Calculated properties

r2SCAN gives the neutral V_{Ti} defect (next to 4 Al, 6 Cu and 4 Ti) in Al2Cu3CoTi2 (Pm) (32-atom host supercell, chemical potentials taken from the elemental phases) a formation energy E_f of 1.91 eV.